{"formula": "Hf1 O4 Zr1", "sg": "Pc", "case": "lanthanum dopant on a zirconium site neighboring a carbon dopant on an oxygen site (La_{Zr}–C_{O}), atomically ordered alloy, global-minimum geometry for each charge state q", "xc": "r2SCAN", "remark": "its two charges lie on unlike sites or axes; not checked against measurements", "charge-state transition level (0/+1) referenced to the VBM [eV]": 2.24, "pressure coefficient of the (+1/0) transition level relative to the valence band maximum [meV/GPa]": -2, "pressure coefficient of the depth of the (+1/0) charge transition level below the conduction band edge [meV/GPa]": 15}
{"formula": "aqueous conversion of [Ba(H2O)9]²⁺ (tricapped trigonal prismatic, singlet) to [Ba(H2O)7]²⁺ (capped trigonal prismatic, singlet)", "case": "water gained or lost referenced to the liquid", "xc": "r²SCAN-D4/SMD//B3LYP-D4 with no outer waters", "remark": "not checked against measurements", "change in standard Gibbs free energy at 25 °C [kJ/mol]": 5.3}
{"formula": "Al3Ir", "sg": "P63/mmc", "case": "free-standing 1.93 nm thick (0001) film, 15 atomic layers, both faces Al-terminated and cut 1.32 Å above the next Al/Ir layer, 300 K, current along [1-100]", "xc": "r2SCAN", "remark": "not checked against measurements; magnetic here, unlike the bulk, perhaps spuriously", "width-normalized ballistic conductance [G₀/nm]": 7.70, "ballistic conductance per unit cross-sectional area [×10¹⁵ S/m²]": 0.308, "ballistic conductance per unit area relative to bulk": 1.32, "conductivity normalised by its bulk value at the same constant τ": 1.54, "G↑/(G↑ + G↓) in the ballistic limit (↑ = majority spin) [%]": 64}
{"formula": "ferroelectric orthorhombic HfO2", "case": "silicon dopant on a hafnium site neighboring a fluorine dopant on an oxygen site (Si_{Hf}–F_{O}), charge 0, spin 1/2, on the O site with 3 Hf at a mean 2.10 Å, about C1 symmetry, nucleus: O with 1 Si at 1.70 Å and 2 Hf at 2.10 to 2.23 Å, 1.7 Å from the atom with the most spin", "xc": "HSE06", "remark": "this charge is never the stable one; the electron may be partly the host's own", "smallest-magnitude principal value of the ¹⁷O hyperfine tensor [MHz]": -34.6, "principal component of A(¹⁷O) with the second-largest magnitude [MHz]": -34.8, "oxygen-17 hyperfine interaction tensor eigenvalue farthest from zero [MHz]": -53.4, "core contribution to the ¹⁷O Fermi contact term [MHz]": 4.13}